Simulation summary

With r²SCAN, we obtain for Ra₂Hf₆N₉ (radium hafnium nitride) (P3̄1m) a formation energy per atom of -1.67 eV/atom.
With r2SCAN+rVV10, we obtain for CsCl-type thallium(I) bromide a formation energy per atom of -0.95 eV/atom. As measured, it has a formation enthalpy of -173 kJ/mol (298 K).
With r2SCAN+rVV10, we obtain for LuBiO₄ (lutetium bismuth oxide) (P4/nbm) a formation energy per atom of -2.26 eV/atom.
Calculations on Ba₃Ru₂O₆(O₂)₃ (C2/m) with r²SCAN yield a formation energy per atom of -1.53 eV/atom.
Calculations on TaNb₅C₆ (tantalum niobium carbide) (C2/m) with r²SCAN yield a formation energy per atom of -0.65 eV/atom.
With r2SCAN+U, we obtain for low-temperature monoclinic barium bismuthate (P2₁/c) a formation energy per atom of -2.08 eV/atom.
Calculations on BeB2N2 (P3m1) with r²SCAN yield a formation energy per atom of -0.66 eV/atom.
Calculations on LiTi₂V₃O₁₂ (lithium titanium vanadium oxide) (Cmcm) with GGA-PBEsol yield a formation energy per atom of -2.59 eV/atom.
Calculations on KNa₃Ga₄Te₈ (potassium sodium gallium telluride) (P2₁) with r²SCAN yield a formation energy per atom of -0.74 eV/atom.
With r²SCAN, we obtain for Ti₈Si₃N₁₀ (R3m) a formation energy per atom of -1.62 eV/atom.
With r2SCAN+rVV10, we obtain for SrSmInSeS₃ (Pnma) a formation energy per atom of -1.79 eV/atom.
Calculations on KSc₃In₂Se₂S₄ (C2/m) with r2SCAN+rVV10 yield a formation energy per atom of -1.65 eV/atom.
With r²SCAN, we obtain for Tl₂OsO₅ (thallium osmium oxide) (P6₃/m) a formation energy per atom of -1.02 eV/atom.
With r²SCAN, we obtain for KAsTe (R-3m) a formation energy per atom of -0.70 eV/atom.
Calculations on Ba₂MgNb₄O₉ (barium magnesium niobium oxide) (P4/mmm) with r²SCAN yield a formation energy per atom of -2.71 eV/atom.
Calculations on Rb₂CuVTe₂Se₂ (Fdd2) with r2SCAN+rVV10 yield a formation energy per atom of -0.88 eV/atom.
With r2SCAN+rVV10, we obtain for Ba2AlSbTe2 (Pnma) a formation energy per atom of -1.40 eV/atom.
With rev-vdW-DF2, we obtain for CoScTe (cobalt scandium telluride) (F4̄3m) a formation energy per atom of -0.82 eV/atom.
With r²SCAN, we obtain for CsNa₂Lu₇O₁₂ (cesium sodium lutetium oxide) (C2/m) a formation energy per atom of -3.34 eV/atom.
Calculations on rock-salt ThN (Fm-3m) with r2SCAN+rVV10 yield a formation energy per atom of -1.80 eV/atom. Measurements on it find a formation enthalpy of -90.6 kcal/mol (298 K, derived using literature Th3N4 formation enthalpy and assumed heat capacity change, N2 equilibrium pressure).
With r²SCAN, we obtain for L21 ScCo₂Ge a formation energy per atom of -0.41 eV/atom.
With r²SCAN, we obtain for GeSi (P21) a formation energy per atom of 0.01 eV/atom.
With r2SCAN+rVV10, we obtain for K2Na2Hg3MoS8 (P2) a formation energy per atom of -0.77 eV/atom.
Calculations on Sb₄Te (R3̄m) with r2SCAN+D4 yield a formation energy per atom of -0.01 eV/atom.
With r²SCAN, we obtain for CaYNiGa₃ intermetallic (I4̄m2) a formation energy per atom of -0.64 eV/atom.
Calculations on CsPt₄Si₄ (cesium platinum silicide) (I422) with r²SCAN yield a formation energy per atom of -0.44 eV/atom.
With HSE06+D3, we obtain for Mg₅TeSe₃S (R3m) a formation energy per atom of -1.41 eV/atom.
With r2SCAN+rVV10, we obtain for CsZr3N4 (P63/mmc) a formation energy per atom of -1.62 eV/atom.
Calculations on vanadium(II) phosphate (P2₁/c) with r2SCAN+U yield a formation energy per atom of -2.44 eV/atom.
With r²SCAN, we obtain for NbNi₈ intermetallic (I4/mmm) a formation energy per atom of -0.10 eV/atom.
Calculations on Ba₂Bi₁₂Te₂₁ (barium bismuth telluride) (R3̄) with r2SCAN+rVV10 yield a formation energy per atom of -0.41 eV/atom.
Calculations on Ti₂₅W₅N₂₉ (titanium tungsten nitride) (P4/m) with r²SCAN yield a formation energy per atom of -1.65 eV/atom.